First-principles data

Compound & System & Functional & Remark & Shortest distance from the molecule's Ru to an inhibitor's O [Å] & Height of the precursor's Ru above the undisturbed layer's top heavy atom [Å] & Net Bader charge of the adsorbed molecule [e] \\
\hline
amorphous SiO2 with 4.1 OH per nm² & RuO4 adsorbed on a full inhibitor layer of HCOOH (bound by HCOOH + OH* → CHO2* + H2O; 4.1 per nm²), less one molecule per cell,, 1.45 nm² cell & r2SCAN+rVV10 & one patch of a glass that a learned potential made; the slab has a lower form & 2.98 & -3.1 & -0.04 \\